Within GGA-PBEsol, cubic SnAuZnLi in #216 is found to have an E_form of -0.27 eV per atom. Within GGA-PBE, rhombohedral BiRbSe2 in #166 is found to have an E_form of -0.79 eV per atom. Within GGA-PBE, orthorhombic beryllium aluminate in #62 is found to have an E_form of -2.97 eV per atom. In the lab, it shows a formation enthalpy of -2300.8 kJ/mol (chrysoberyl, 298.15 K). Within GGA-PBEsol, Nb2Zr2C3N in R-3m is found to have an E_form of -0.93 eV per atom.